{"formula": "gaseous Ti(OMe)4(OMe2)⁻", "case": "doublet, anion of: (dimethyl ether)tetramethoxotitanium", "xc": "ωB97X-D3(BJ)", "shortest Ti–O bond length (central atom to ligand) [Å]": 1.932, "longest Ti(center)–O(ligand) distance [Å]": 2.367, "smallest oxygen–titanium–oxygen angle [°]": 81, "largest ∠O–Ti–O [°]": 179}
{"formula": "TiO2", "sg": "I4_1/amd, no. 141", "case": "anatase, pulled along [100] with all other stresses relaxed to zero", "xc": "DFT (r2SCAN)", "remark": "past the first instability in r2SCAN", "smallest titanium–oxygen separation at maximum stress between atoms that were neighbours at zero strain [Å]": 1.76, "longest Ti-O distance at maximum stress among pairs that are neighbours in the undeformed lattice [Å]": 2.33}